{"compound": "Fe2Ir3RhPt3", "space_group": "#8", "method": "r2SCAN", "remark": "not the ground state", "density of states within about 0.4 eV of the Fermi level [states/eV per atom]": 0.905, "spin polarisation near the Fermi level [%]": -0.57, "largest spin moment on one atom [μB]": 3.426}
{"compound": "4Hc-tantalum diselenide", "system": "Hf dopant on a Ta site (Hf_Ta) (site 1 of 2), 1 in 16", "method": "r²SCAN+rVV10", "remark": "doubtful: the cells may differ in a second way, such as a distortion that only some of them made, so their differences needn't come from the stated change", "density of states within about 0.4 eV of the Fermi level [states/eV per atom]": 0.545}